Simulation summary

Task: estimate the r²SCAN+U result for Ru4Fe3Cs3O16 (P-43m).
Answer: bulk modulus 37 GPa

Q: What does r²SCAN give for GaMn2Li (Fm-3m)?
A: The G is 55 GPa and the elastic modulus is 132 GPa.

Q: What does r²SCAN+rVV10 give for SnZnS (C2/m)?
A: The theoretical density is 5.30 g/cm³, the formation energy with respect to competing phases is 87 meV atom⁻¹, the E_coh is 3.30 eV atom⁻¹ and the density of states at the Fermi level is 0.16 per eV per atom.

Q: What does r²SCAN give for Ba2La2NiAs4 (P21/m)?
A: The largest atomic magnetic moment is 0.41 μB, the magnetic polarization J is 0.00 T, the absolute spin polarisation at the Fermi level is 0.00 % and the energy by which FM order is favored over the best competing order is -8 meV per magnetic atom.

Q: What does r²SCAN give for Pt5CrNb (Immm)?
A: The volume per atom is 15.2 Å³ per atom.

Q: What does r²SCAN0 give for KNdP4O12 (P21) (remark: 4f levels left out)?
A: The calculated minimum vertical gap between the valence and conduction bands is 8.60 eV.

Q: What does r²SCAN+U give for GeMoO4 (I4_1md)?
A: The volume per atom is 10.4 Å³ per atom.

Q: What does r²SCAN give for B4C (Cc)?
A: The total magnetic moment per atom is 0.00 μB per atom.

Task: estimate the r²SCAN result for BeIrFe2 (P4_2/mmc).
Answer: magnetocrystalline anisotropy field from self-consistent r2SCAN calculations -16.8 T, magnetic hardness parameter κ (self-consistent r2SCAN) 0.00, self-consistent r2SCAN energy-product limit 0 kJ/m³ and r²SCAN-calculated μ_0M_s 1.48 T

Task: estimate the PBEsol+DMFT at 600 K with a fixed double counting, paramagnetic result for Pt2NiIn (I4/mmm).
Answer: gap in the paramagnetic DMFT spectral function 0.0 eV, ratio of the DMFT effective mass to the band mass 2.10, DMFT-calculated electronic heat capacity coefficient per f.u. 15.3 mJ/(mol K²), largest DMFT instantaneous local moment m_inst along the spin quantisation axis 1.03 μB and largest long-lived local moment along one axis in paramagnetic DMFT 0.50 μB

Task: estimate the r²SCAN+rVV10 result for NiZnY2Se5 (Cm) (remark: the magnetic order is undecided).
Answer: largest atomic magnetic moment 1.25 μB, magnetic polarization J 0.03 T, absolute spin polarisation at the Fermi level 22 % and energy by which FM order is favored over the best competing order -72 meV per magnetic atom

Q: What does r²SCAN+rVV10 give for MgRu3Sb3 (P21/c)?
A: The formation enthalpy is -0.17 eV atom⁻¹.

Q: What does r²SCAN give for K2HfO3 (Pnma)?
A: The formation enthalpy is -2.72 eV atom⁻¹.

Q: What does r²SCAN+DMFT at 600 K with a fixed double counting give for Al4CrC4 (P6_3/mmc) (double counting: fixed, bands: r2scan, kelvin: 600)?
A: The relative DMFT spectral weight of the magnetic ions at the poorer gap edge (taken as 0 for no gap or a gap set by a wide band) is 0.00 %.

Task: estimate the r²SCAN result for Cu2HfO3 (P21/c).
Answer: volume per atom 12.9 Å³ per atom

Q: What does r²SCAN+U give for NiCoO3 (Fddd)?
A: The calculated VBM–CBM gap is 1.11 eV.